| compound | system | functional | remark | a-axis lattice parameter [angstrom] | unit-cell dimension along the c axis [angstrom] |
|---|---|---|---|---|---|
| layered hexagonal AlN alloyed with In (33.3% of the cation sublattice), flat layers imposed | lattice-matched in plane to wurtzite (0001), biaxially strained by -3%, one SQS supercell (Al₃₂In₁₆N₄₈) | PBEsol | not checked against measurements | 3.149 | 5.777 |
| Y-doped wurtzite GaN with Y on 16.7% of cation sites | (0001) film, -3% epitaxial strain, one Ga₄₀Y₈N₄₈ SQS supercell | LDA | not checked against measurements | 3.159 | 5.332 |